First-principles data

Crystal & Space group & System & Method & Bader charge on a single N atom at 3.4 Å from the defect centre [e] \\
\hline
beta-Si3N4 & P63/m & Cd on Si's site, charge -2 & DFT (r2SCAN) & -2.31 \\